Calculated properties

PBEsol predicts that the (11-20) surface of Pt2PdNi3 (space group P3m1) (8.0 Å film) has a density of states within about 0.2 eV of the Fermi level of 1.729 states/eV per atom, a spin polarisation near the Fermi level of -60.19 % and a largest spin moment on one atom of 0.938 μB. WC predicts that the (0 1 0) surface of C6MoTi5 (space group C2/m) (film thickness 9.1 Å) has a work function of 3.24 eV. PBEsol gives C4CoNb3 (space group Pm-3m) a density of states within about 0.4 eV of the Fermi level of 0.491 states/eV per atom, a spin polarisation near the Fermi level of -6.00 %, a shear modulus (Hill average) of 179.7 GPa, a Young's modulus (Hill average) of 451.6 GPa, a highest zone-centre vibration of the computed cell of 637.7 cm⁻¹ and a largest spin moment on one atom of 0.273 μB. r2SCAN predicts that the (1 1 0) surface of CuGa2Ru (space group P4/mmm) (film thickness 6.6 Å) has a work function of 4.73 eV. LDA gives indium-site germanium (site 2 of 3) in AgCa2In8 (space group P4/mmm) (1-in-32 replacement) a density of states within about 0.4 eV of the Fermi level of 0.444 states/eV per atom. r2SCAN gives a neutral missing yttrium atom in B4ScY (space group P6/mmm) (simulation box of 24 atoms) a mean outward shift of the defect site's first shell of neighbours of 0.005 Å and a largest shift of a host atom of 0.033 Å. rev-vdW-DF2 predicts that chromium-site gold (4-fold site) in C6Cr23 (space group Fm-3m) (1-in-23 replacement) has a density of states within about 0.4 eV of the Fermi level of 0.899 states/eV per atom. MACE-MPA-0 (machine-learned potential) predicts that silver-site rhenium in AgInTe2 (space group I-42d) (1-in-10 replacement) has a substitution energy of 3.39 eV.